Computed values

Calculations on a defect pair of a Si monovacancy and a Sn-on-Si substitution (VSi–SnSi) in alpha-quartz silicon dioxide [P3$_{2}$21, trigonal] (net spin 0 μB at charge -2 and 1 μB at charge -3) with r²SCAN (remark: the same atoms are lower as another defect; a lower electronic state was found; it has rearranged away from the named sites; one charge is never the lowest (negative U); an unsure charge correction; one vibration describes it poorly; such values missed their lab check) yield a S$_{HR}$ in charge state -2, from the geometry of charge state -3 of 76, an energy of the effective phonon mode at charge -2, 1D configuration coordinate for the -2/-3 transition of 51 meV and an energy of the effective phonon mode at charge -3, 1D configuration coordinate for the -2/-3 transition of 70 meV. With r2SCAN on r2SCAN+rVV10 geometries, we obtain for a Cl atom (in Cl3Zr; bonded to Zr; one of 3 alike) of reacted ZrCl4 (split into Cl3Zr (on Si) and Cl (on Si)) on (2×2) adatom and rest-atom reconstruction of bare Si(111) (coverage 0.65 per nm²) (remark: the real surface's full reconstruction is left out; other products may be lower) a net Bader charge of the chlorine atom in the ground state of -0.60 e, a final-state partial charge on Cl from Bader analysis, including the charge of the core hole of 0.07 e, a screening electrons gained by the adsorbate with the core hole (Bader count, which overstates charge transfer) of 0.39 and an initial-state Cl 2p3/2 CLS range over like atoms (max − min) of 0.18 eV. With HSE06 ΔSCF on r2SCAN+rVV10 geometries, we obtain for a C atom (bonded to 3 F and C; one of 2 alike) of intact adsorbed hexafluoroacetylacetone (enol) on TiO$_{2}$(101) (anatase, clean surface) (coverage 0.86 per nm²) (remark: its lab check passed, but had no case like this; at best metastable, as a reacted form is lower) a BE(C 1s) relative to E$_{vac}$ of the surface prior to adsorption (single-line experimental calibration) of 297.88 eV. Calculations on Ca on Y's site in cubic Y2O3 [Ia-3] (charge 0, spin 1/2, on the Y site with 6 O at a mean 2.28 Å, about C1 symmetry) with DD-PBE0 on HSE06 geometries (remark: a lower, rearranged state exists) yield a total spin population on the Ca atoms of 0.00 electrons, a total spin population on the O atoms of 1.02 electrons and a total spin population on the Y atoms of -0.02 electrons. With r2SCAN+rVV10//rev-vdW-DF2, we obtain for COOH* → CO$_{2}$* + H* on Al/Ru-terminated RuAl(110) (remark: not checked against measurements; the slab's lower magnetic state isn't used) a reaction energy for separately adsorbed reactants and products of -0.37 eV. With r2SCAN+rVV10, we obtain for the etch step CHF3(g) → CHF2 (on 1 Ni) + F (on 3 Ni) (CHF3 breaking its C-F bond) on bare Ni(111) surface (0.83 nm² cell) a QTAIM charge of the reacting Ni atom in the transition state of 0.14 e, a QTAIM charge of the reacting C atom in the transition state of 1.50 e and a QTAIM charge of the reacting F atom in the transition state of -0.68 e. Calculations on an added Cd atom in TiTaN$_{2}$ [I4$_{1}$/amd, tetragonal] (an ordered alloy, having taken the site of one Ta, which it pushed off) with r²SCAN yield a q$_{Bader}$(Cd) of 1.07 e, a magnetic moment on the Cd atom of 0 μ_B, a defect relaxation volume of 29.0 Å^3, a closest Cd-N contact of 2.13 Å and a closest Cd-Ti contact of 2.54 Å. With HSE, we obtain for a defect pair of antisite Zn on the Ga sublattice and a Li-on-Zn substitution (ZnGa–LiZn) in InGaZnO$_{4}$ (IGZO) [P2/m, monoclinic] (Ga and Zn ordered in rows, charge +1, spin 3/2, about C1 symmetry, nucleus: O with 1 Ga at 1.93 Å and 2 Zn at 2.06 to 2.08 Å, 5.87 Å from the atom with the most spin) an oxygen-17 hyperfine interaction tensor eigenvalue closest to zero of 21.0 MHz, a ¹⁷O A-tensor eigenvalue of intermediate magnitude of 21.3 MHz, a ¹⁷O A-tensor eigenvalue of largest magnitude of -94.1 MHz and an A$_{iso}$^core(¹⁷O) of 33.2 MHz. Calculations on Pd on Zn's site in wurtzite ZnO [P63mc] (charge +1, spin 3/2, about C3v symmetry, nucleus: Zn with 4 O at 1.95 to 2.02 Å, 3.24 Å from the atom with the most spin, mean of 3 alike) with HSE (remark: the isotropic part lacks core polarization) yield an isotropic hyperfine coupling constant of ⁶⁷Zn of -1.90 MHz and a ⁶⁷Zn anisotropic hyperfine constant b (A∥ = a + 2b) of 0.19 MHz. With GGA-PBEsol, we obtain for one Mg adatom at the A step of Hf(0001), the step with a square microfacet (remark: the same calculation in r2SCAN+rVV10 missed its lab check on barriers) an energy barrier for adatom hops across the upper terrace of 0.080 eV, a diffusion barrier for hopping along the lower step edge of 0.244 eV, a step-down diffusion barrier via the hopping mechanism, relative to the upper-edge site of 0.623 eV, an Ehrlich-Schwoebel (ES) barrier, hopping mechanism, as descent saddle minus terrace saddle of 0.712 eV, a step-down diffusion barrier via atomic exchange, relative to the upper-edge site of 1.072 eV and a step-edge (Ehrlich–Schwoebel) barrier for interlayer exchange, descent saddle minus terrace saddle of 1.160 eV. Calculations on the band of the symmetric C-H stretch of CH2 bonded to C and three Ru (one mode per cell) at the reacting site after the step ZnEt2 → ZnEt* + Et* on bare Ru(0001) surface (1.0 nm² cell) with r2SCAN+rVV10 (remark: such values missed their lab check in r2SCAN+rVV10; the product may have lower forms) yield an ω$_{harm}$ of 2373 1/cm and a harmonic wavenumber after deuteration (H → D) of 1723 1/cm. Calculations on Al3 cluster adsorbed on clean GaN(10$\bar{1}$0) (lowest form found, unreacted with the surface) with r2SCAN+rVV10 (remark: this method missed its lab check; the intact adatom is only metastable; the program warned about an electronic state) yield an energy per atom to break the cluster up completely into isolated adatoms on the surface of 0.43 eV and a ΔE for detaching one adatom to infinite separation on the surface of 0.66 eV. With PW6B95-D3(BJ)//ωB97X-D3(BJ), we obtain for the gas-phase protolysis SiH2I2 + CH3CH2OH → SiH2IOCH2CH3 + HI a Δ$_{r}$H(298 K) of -25.7 kJ mol⁻¹. Calculations on Zr(MeCp)2(CH3) adsorbed on Al-terminated D023-ZrAl3(110) with optB88-vdW//rev-vdW-DF2 (remark: the same calculation in rev-vdW-DF2 missed its lab check; some starts fell apart, so it may be short-lived) yield a formation energy (reference species: Zr(s), CH$_{4}$(g), H$_{2}$(g)) of 9.70 eV. Calculations on a defect pair of a Si-on-Al substitution and a Mg-on-Al substitution (SiAl–MgAl) in θ-aluminium oxide (charge -1, spin 1/2, on the Al site with 4 O at a mean 1.77 Å and the Al site with 6 O at a mean 1.93 Å, about C1 symmetry, nucleus: Si with 4 O at 1.68 to 1.77 Å, part of the defect and with the most spin) with PBEsol on HSE06 geometries (remark: this charge is never the stable one; the isotropic part lacks core polarization) yield a ²⁹Si isotropic hyperfine coupling constant of -630 MHz and an A$_{dip}$(²⁹Si) (A∥ = A$_{iso}$ + 2A_dip) of -30.6 MHz. Calculations on Zn+Sn co-substituted rocksalt AlN (cation-site fractions: 12.5% Zn, 12.5% Sn) (stress-free, one quasi-random Al36Zn6Sn6N48 cell) with r2SCAN+rVV10 yield a cell volume normalised by the number of cation sites of 17.93 Å^3. With r²SCAN, we obtain for a Mn-on-Li substitution (MnLi) in trigonal LN (remark: this charge state isn't settled) a manganese Bader net charge at a total defect charge of +6 of 2.14 e, a manganese Bader net charge at a total defect charge of +5 of 2.10 e, a manganese Bader net charge at a total defect charge of +4 of 2.07 e, a manganese Bader net charge at a total defect charge of +3 of 2.02 e, a manganese Bader net charge at a total defect charge of +2 of 1.84 e and a manganese Bader net charge at a total defect charge of +1 of 1.57 e. Calculations on an Ir-on-Ga substitution (IrGa) in GaAs (gallium(III) arsenide) (charge +1, 1 unpaired electron) with HSE06 (partly with r2SCAN force constants) + T-matrix (remark: not checked against measurements; the defect's scattering is probably a little low; a charged defect's resonance can depend on the cell's size; leaves out scattering by the defect's spin or reorientation; rough, as its electronic state depends on the k-points) yield a lowest resonant phonon-scattering frequency, sharp or broad, from the scattering phase shifts of 1.1 THz. Calculations on a defect pair of a Si-on-Ga substitution and a Li-on-Ga substitution (SiGa–LiGa) in beta-gallia [C2/m, monoclinic] (charge +1, at a 4-fold site of Ga, C1 symmetry, local vibrational mode: the 3rd highest of 3, mainly a stretch of O-Si) with HSE06 at r2SCAN's lattice (remark: its lab check passed, but had no case like this; may lie within the host's longitudinal optical band) yield a harmonic vibrational wavenumber of 854 1/cm. Calculations on inward diffusion of N at the Si-terminated NiSi2(111) surface (the most weakly bound atom of an adsorbed layer of 5.9 N atoms/nm² (3 per cell), with the others left on the surface, from its most stable site up to 2.58 Å deep to that 2.58 to 5.16 Å deep) with r2SCAN+rVV10 + harmonic transition-state theory on rescaled rev-vdW-DF2 geometries and vibrations (remark: not checked against measurements; the layer reconstructs the surface, and other reconstructions may be lower; a whole plane shifted sideways, so it may depend on the slab's size) yield a log10 k (k in s⁻¹) at 200 °C of -6.6, a log10 k (k in s⁻¹) at 300 °C of -3.1 and a log10 k (k in s⁻¹) at 400 °C of -0.7. Calculations on antipolar orthorhombic (Pbca) HfO2 with In on 6.25% of the cation sites and compensating vacancies on 1.56% of the O sites (clamped to the polar phase's (111) plane at 0% biaxial strain, in its own lowest orientation, one quasi-random Hf30In2O63 cell) with r2SCAN+rVV10 yield a Bader charge of In (average) of 2.02 e, a Bader charge of Hf (average) of 2.73 e and a Bader charge of O (average) of -1.36 e. Calculations on I at a vacancy trap on the Hf sublattice of HfN (hafnium mononitride) [Fm$\bar{3}$m, cubic] (I next to 6 N and 12 Hf, including the vacancy's formation, I taken from HI with release of H2, removed Hf referred to the pure element) with r2SCAN+rVV10 on rescaled r2SCAN geometries (remark: not checked against measurements) yield an E$_{sol}$ (no ZPE) of 8.54 eV and a solution energy including r2SCAN zero-point energy of 8.56 eV. Calculations on AlCpI2 adsorbed on Al/Cu-terminated η2-CuAl(001) (axes b < c < a) with rev-vdW-DF2 (remark: an adsorbate's ring lies on the surface, and has nearly left its metal) yield a ΔE$_{ZPE}$ upon adsorption of -0.05 eV, a net Bader charge of the adsorbate of -1.53 e, a Δφ on adsorption at 1.23 nm² per adsorbate of 0.07 eV and a highest harmonic wavenumber of the adsorbate of 3073 1/cm. With transition-state theory with Eckart tunneling on PBE0-D3(BJ)//ωB97X-D3(BJ), we obtain for the gas-phase formation of SiI$_{2}$(CH$_{3}$)$_{2}$ and CH$_{4}$ from SiI(CH$_{3}$)$_{3}$ and HI by protonolysis (remark: the same calculation in ωB97M-V missed its lab check on rates) a base-10 logarithm of the limiting high-pressure rate constant k$_{∞}$ in cm³ molecule⁻¹ s⁻¹ at 100 °C of -32.6, a base-10 logarithm of the limiting high-pressure rate constant k$_{∞}$ in cm³ molecule⁻¹ s⁻¹ at 200 °C of -28.6, a base-10 logarithm of the limiting high-pressure rate constant k$_{∞}$ in cm³ molecule⁻¹ s⁻¹ at 300 °C of -26.0 and a base-10 logarithm of the limiting high-pressure rate constant k$_{∞}$ in cm³ molecule⁻¹ s⁻¹ at 400 °C of -24.1.